Simulation summary

With PBEsol, we obtain for Ca2N in R-3m an electronic density of states near the Fermi level (within about 0.2 eV) of 0.300 states/eV per atom and a ⟨v$_{F}$⟩ of 4.583 10⁵ m/s.

Calculations on the (100) surface plane of AgCu$_{2}$Al$_{3}$ in C2 (film thickness 4.5 Å) with r2SCAN (remark: doubtful) yield an electronic density of states near the Fermi level (within about 0.2 eV) of 0.408 states/eV per atom.

With LDA, we obtain for TiSnSe4 in C2/m an electronic density of states near the Fermi level (within about 0.2 eV) of 0.369 states/eV per atom.

With r2SCAN, we obtain for the (11-20) surface of Ba2N in R-3m (5.9 Å film) an electronic density of states near the Fermi level (within about 0.2 eV) of 0.607 states/eV per atom.